Calculated properties

Task: estimate the PBEsol result for the (11-20) surface of NaIBr2 (P63/mmc) (6.9 Å film).
Answer: electron affinity 4.33 eV

Task: estimate the MS0 result for a 2D sheet of CdI2-type VBr₂ (4-layer stack) (remark: not the ground state).
Answer: electron affinity 2.65 eV

Q: What does r2SCAN give for a slab cut parallel to the (100) plane of VZnAgO₄ (approx. thickness 8 Å, Se instead of the outermost O)?
A: The electron affinity is 4.16 eV.

Q: What does LDA give for a (100) slab of CdCu₂SiS₄ (I-42m) (film thickness 10.8 Å)?
A: The electron affinity is 5.06 eV.

Q: What does HSEsol give for a (100) slab of MoFr₂OCl₅ (I4mm) (film thickness 7.3 Å)?
A: The electron affinity is 3.95 eV.

Q: What does r2SCAN give for a (0001) slab of ordered Sn₀.₅Ge₀.₅ (P6₃/mmc) (H-terminated 14.1 Å slab)?
A: The electron affinity is 4.41 eV.

Task: estimate the HISS result for the (010) surface of Cs2AgVS4 (Fddd) (13.9 Å film).
Answer: electron affinity 2.88 eV

Q: What does PBEsol give for a (100) slab of ordered Ga₀.₆Al₀.₄P₀.₆Sb₀.₄ (Imm2) (film thickness 4.0 Å)?
A: The electron affinity is 3.88 eV.

Task: estimate the r2SCAN result for a (010) slab of Au₄BaAs₂ (C2/m) (film thickness 13.2 Å).
Answer: electron affinity 4.03 eV

Q: What does HSE06 give for the (11-20) surface of MgLa2VO6 (R-3) (8.3 Å film)?
A: The electron affinity is 2.88 eV.

Task: estimate the HISS result for a sheet of USbAsO6 (Cm) (1 layer) (remark: doubtful).
Answer: electron affinity 2.76 eV

Task: estimate the r2SCAN result for a neutral Sn-on-S antisite (next to 3 Sn) in a sheet of HfSn2S3Se3 (27-atom cell) (remark: doubtful).
Answer: electron affinity 5.26 eV

Q: What does WC give for a slab cut parallel to the (11-20) plane of Ga₄BP₄Sb (ca. 8 Å thick, in the ordered crystal's own setting)?
A: The electron affinity is 4.29 eV.

Task: estimate the PBEsol result for the (010) surface of CaLa2ZrO6 (P21/c) (6.0 Å film).
Answer: electron affinity 1.92 eV

Task: estimate the HISS result for the (100) surface of Cd5OS4 (I-4m2) (4.1 Å film) (remark: doubtful: the cells may differ in a second way, such as a distortion that only some of them made, so their differences needn't come from the stated change).
Answer: electron affinity 3.59 eV

Q: What does r2SCAN give for the (11-20) surface of BaThSb2 (R-3m) (11.5 Å film)?
A: The electron affinity is 3.29 eV.

Q: What does HSE06 give for a slab cut parallel to the (100) plane of Al₃YO₆ (~10 Å thick, indexed on the ordered crystal's axes, outermost Al replaced by Lu)?
A: The electron affinity is 1.20 eV.

Q: What does LDA give for a (11-20) slab of ordered In₀.₇₅Ga₀.₂₅P₀.₅Sb₀.₅ (R3m) (film thickness 4.3 Å)?
A: The electron affinity is 3.92 eV.

Task: estimate the r²SCAN+D3(BJ) result for a selenium-for-tellurium substitution (6-fold site) in a sheet of ordered As₂S₁.₅Te₁.₅ (1 in every 6 substituted) (remark: doubtful).
Answer: electron affinity 4.87 eV

Task: estimate the HISS result for the (010) surface of GeSi2O6 (C2/c) (11.1 Å film).
Answer: electron affinity 3.04 eV

Task: estimate the r2SCAN result for a (001) slab of SrRbCl₃ (Pnma) (film thickness 11.4 Å).
Answer: electron affinity 1.72 eV

Task: estimate the PBEsol result for a neutral sulfur-on-selenium antisite defect (3-fold site) in a sheet of Sb₆S₄Se₂Te₃ (supercell of 30 atoms) (remark: doubtful).
Answer: electron affinity 4.49 eV

Q: What does HSE06 give for a (010) slab of Cd₂MgSSe₂ (Cmc2₁) (film thickness 3.6 Å)?
A: The electron affinity is 3.20 eV.

Q: What does PBEsol+D3 give for a (100) slab of Zn₂CdSeTe₂ (I-4m2) (film thickness 4.3 Å)?
A: The electron affinity is 3.24 eV.